First-principles data

| crystal | method | remark | thermal conductivity at 600 K from Allen-Feldman theory [W m⁻¹ K⁻¹] |
|---|---|---|---|
| amorphous IGTO (Sn:Ga:In = 34:33:33) | r2SCAN+rVV10 | a learned potential made the glass; this method failed its lab check; its conductivities tend to be low | 0.911 |